Compound & Case & Theory & Remark & Result \\
\hline
SiO$_2$(101) (α-cristobalite, 4.9 single silanols/nm²) & reaction O-Al(NMe2)2* + NH3 → O-Al(NH2)(NMe2)* + HNMe2 (co-reactant's ligand exchange; following O-H* + Al(NMe2)3 → O-Al(NMe2)2* + HNMe2; the grafted Al is bonded to one O and one OH of the surface), 1.63 nm² supercell & HSE06-D3(BJ)//r2SCAN+rVV10 with a CCSD(T) cluster correction & not checked against measurements; includes a rearrangement of the surface & reactant adsorption energy (negative if bound) -0.92 eV \\
Ge(001)-(2×1):H surface, apart from the reacting sites & reaction BCl3(g) → BCl2* + Cl* (dissociative adsorption) at the two atoms of one dimer (bare Ge and bare Ge), 2.56 nm² surface cell & r2SCAN+rVV10 & not checked against measurements & adsorption energy before reaction (negative if bound) -0.74 eV; reaction energy relative to the separated reactants -1.61 eV \\
SrTiO$_3$(001) (tetragonal phase, TiO$_2$ termination, no adsorbates) & etch step *TiBr + HBr(g) → *TiBr-Br + H (on 1 O) (HBr splitting its H-Br bond; once the site has reacted with 1 HBr), 1.21 nm² surface cell & ωB97M-V//r2SCAN+rVV10 & not checked against measurements & adsorption energy before reaction (negative if bound) -0.56 eV \\
amorphous AlOF & ligand transfer F* + Ga(NMe2)3 → NMe2* + GaF(NMe2)2, which hands NMe2 to a top Al atom (originally bonded to 4 F and 2 O), 1.39 nm² cell & HSE06-D3(BJ)//r2SCAN+rVV10 & not checked against measurements; one site of one small amorphous model; the starting site has a lower form & adsorption energy before reaction (negative if bound) -3.35 eV; reaction energy from the separated reactants to the separated products -0.05 eV; final-state energy before desorption, relative to the separated reactants -2.10 eV; ΔE$_{des}$ of the gaseous product 2.05 eV \\
slab of Si(111) whose top-layer atoms are each capped with one H & etch step (*Si)GeH2(OH) + H(g) → *Si• + GeH3(OH)(g) (H• breaking the last Ge-Si back bond, from the Ge side), 1.15 nm² surface cell & rev-vdW-DF2//r2SCAN+rVV10 & not checked against measurements & reactant adsorption energy (negative if bound) -0.08 eV; reaction energy from separated reactants to separated products -0.86 eV; adsorbed product complex energy with respect to the isolated reactants -1.13 eV; desorption energy E$_{des}$ of the volatile product 0.28 eV \\
β-Si$_3$N$_4$(0001) surface with 6.0 NH$_2$/nm² and 6.0 NH/nm² & reaction N-SiH2(NHtBu)* + NH2 → N-SiH(NHtBu)* + NH3 (hydrogen abstraction by a radical; following N-H* + SiH2(NHtBu)2 → N-SiH2(NHtBu)* + tBuNH2; the grafted Si is bonded to one NH of the surface), 1.50 nm² supercell & HSE06-D3(BJ)//r2SCAN+rVV10 with a CCSD(T) cluster correction & not checked against measurements; no other adsorption site was searched & reactant adsorption energy (negative if bound) -0.22 eV \\
clean (001) facet of m-HfO$_2$ & etch step Cl2(g) → Cl (on 1 Hf and 1 O) + Cl (on 2 Hf), with the surface's Hf-O formed, and Hf-O parted (Cl2 breaking its Cl-Cl bond), 1.06 nm² surface cell & RPBE//r2SCAN+rVV10 & not checked against measurements; the surface is metastable, as it has a lower form & adsorption energy before reaction (negative if bound) -0.11 eV; reaction energy from the separated reactants to the product -0.59 eV \\
bare 4H-SiC(11-20) & etch step PF3(g) → F (on 1 Si) + PF2 (on 1 C) (PF3 breaking its P-F bond), 1.07 nm² cell & ωB97M-V//r2SCAN+rVV10 & not checked against measurements & adsorption energy before reaction (negative if bound) -0.70 eV; reaction energy from the separated reactants to the product -2.64 eV \\